According to PET-OMat-S (machine-learned potential), Be_Ga in B1 gallium nitride (1/27 substitution) has a ΔE_sub of -0.43 eV.
At the DFT (PBEsol) level, CrGaSe3 (space group Cmc21) shows a max. atomic spin moment ms of 2.791 Bohr magnetons.